[r2SCAN ΔSCF] diamond-cubic Ge in Fd-3m, S on Ge's site, at the measured lattice, charge 0, atom: Ge with 1 S at 2.38 Å and 3 Ge at 2.45 to 2.47 Å, 2.4 Å from the defect (remark: such values missed their lab check; one k-point can split like atoms by about 0.3 eV; less sure, as charge may have moved towards the hole; r2SCAN's shift here is over 25% off that measured for like bonds): Ge 2p binding energy shift with respect to the pristine bulk = 0.52 eV, final-state term of the Ge 2p CLS (referenced to the defect-free bulk) = 0.00 eV